Computed values

Fr₂VBr₆ (Fm-3m, No. 225), Fe incorporated on the vanadium sublattice, 1 in every 4 substituted; DFT-r2SCAN; spin polarization near the Fermi level: 70.10 %; total spin magnetic moment of the cell: 7 μ_B; maximum spin magnetic moment on a single atom: 3.870 μ_B
ZrMo₂VS₈ (Pmm2, No. 25), Te incorporated on the S sublattice (next to 2 Mo and 1 V), 1 in every 16 substituted; rVV10; N(E) within ~0.4 eV of EF: 0.593 states/eV per atom
Al₄TiGeO₁₀ (Amm2, No. 38), neutral Ti-on-Al antisite (site 2 of 2), cell size N_atoms = 48; r2SCAN+D3(BJ); total spin magnetic moment of the cell: 1 μ_B; maximum spin magnetic moment on a single atom: 0.459 μ_B
As₄Se₃ (tetraarsenic triselenide) (R-3m, No. 166), P incorporated on the As sublattice (3-fold site), 1 in every 28 substituted; PET-OMat-S (machine-learned potential) (remark: doubtful: it includes the strain energy of another functional's geometry); substitutional energy: 0.2 eV
Mn₂AuC(11-20) surface (R-3m, No. 166), 5.8-Å-thick slab; DFT-PBEsol; average nearest-neighbor distance: 2.082 Å; extent of the slab's atomic coordinates along the surface normal: 4.214 Å; separation of the closest pair of atoms: 1.882 Å
SnHgS₂ (P-3m1, No. 164); DFT-PBEsol; cell volume per atom: 25 Å^3/atom
MnFe₇ (Cmmm, No. 65); DFT-PBEsol; cell volume per atom: 11 Å^3/atom
Cu2CdGeSe3Te (Cm), Bi substituting for Te, 1 in 4; DFT (LDA) (remark: doubtful: it includes the strain energy of another functional's geometry); substitutional energy: 1.2 eV
Sc2Ag3 (I4/mmm), (110) surface, 4.9 Å film; DFT-r2SCAN; N(E) within ~0.2 eV of EF: 0.873 states/eV per atom
ilmenite-type CuVO₃ (R-3, No. 148), Pb incorporated on the vanadium sublattice, 1 in every 8 substituted; r2SCAN+rVV10; total spin magnetic moment of the cell: 1 μ_B; maximum spin magnetic moment on a single atom: 0.319 μ_B
ordered Zn₀.₆Hg₀.₄Se₀.₄Te₀.₆ (Imm2, No. 44); DFT-PBEsol; enthalpy of formation: -0.4 eV atom⁻¹
Ti₂Pd₂Ag(100) surface (P4/mbm, No. 127), 11.1-Å-thick slab; optB88-vdW; N(E) within ~0.2 eV of EF: 1.305 states/eV per atom